Calculations on a neutral Ne interstitial defect in Ag$_2$AuIn (space group P4/mmm, No. 123) (supercell of 32 atoms) with DFT-PBEsol yield a D(E) averaged from about 0.4 eV below to about 0.4 eV above E$_F$ of 0.296 states/eV per atom.
With DFT-PBEsol, we obtain for L10 AuCu (space group P4/mmm) a D(E) averaged from about 0.4 eV below to about 0.4 eV above E$_F$ of 0.279 states/eV per atom.
Calculations on a neutral Ni-site vacancy in NiSi$_2$ (space group I4/mmm, No. 139) (24-atom simulation cell, -0.75% equibiaxial strain parallel to (001)) with DFT-r2SCAN yield a D(E) averaged from about 0.4 eV below to about 0.4 eV above E$_F$ of 0.253 states/eV per atom.
With HSEsol, we obtain for neutral antisite Zr on the Ta sublattice (site 1 of 3) in Mo$_6$Ta$_5$Zr (space group C2/m, No. 12) (supercell of 24 atoms) a D(E) averaged from about 0.4 eV below to about 0.4 eV above E$_F$ of 0.860 states/eV per atom.